Calculated properties

Calculations on orthorhombic O$_7$TaY$_3$ (space group C222$_1$) with GGA-PBEsol yield an electron effective mass of 1.11 m_e.

With GGA-PBE, we obtain for orthorhombic Mg$_2$O$_3$Zn (space group Immm) (biaxial ε$_∥$ = +4.5%, (001) plane) an electron effective mass of 0.27 m_e.

Calculations on rhombohedral ordered Cd$_{0.4}$Zn$_{0.6}$S (space group R3m) with mBJ yield an electron effective mass of 0.27 m_e.

Calculations on rhombohedral ordered In$_{0.5}$AlGa$_{0.5}$O$_3$ (space group R3) (biaxial ε$_∥$ = +3%, (0001) plane) with GGA-PBE yield an electron effective mass of 0.27 m_e.

With mBJ, we obtain for β-Zn2V2O7 (space group C2/m) (+3% biaxial strain in the (010) plane) an electron effective mass of 1.97 m_e.

Calculations on tetragonal ordered W$_{0.5}$Mo$_{0.5}$O$_3$ (space group P4cc) with LAK (remark: doubtful) yield an electron effective mass of 0.30 m_e.

Calculations on orthorhombic In$_2$OTe (space group Ima2) with r²SCAN yield an electron effective mass of 0.31 m_e.

Calculations on monoclinic InN$_6$Sc$_5$ (space group C2/m) with GGA-PBEsol yield an electron effective mass of 0.25 m_e.

Calculations on rhombohedral Na$_3$S$_3$SbSe (space group R3m) (biaxial ε$_∥$ = -0.75%, (0001) plane) with PBE+D3 (remark: doubtful) yield an electron effective mass of 0.79 m_e.

With GGA-PBEsol, we obtain for beta-chromium(III) phosphate (biaxial ε$_∥$ = +3%, (001) plane) (remark: not the ground state) an electron effective mass of 1.13 m_e.

With LAK, we obtain for K2SnWO6 (space group Fm-3m) (remark: doubtful) an electron effective mass of 1.90 m_e.

Calculations on orthorhombic Hf$_2$O$_6$RbSc (space group Amm2) (at 2.5 gigapascals) with GGA-PBE (remark: doubtful) yield an electron effective mass of 1.90 m_e.